Calculations on KZrF5 in Immm with r²SCAN yield a calculated band-gap energy of 6.79 eV.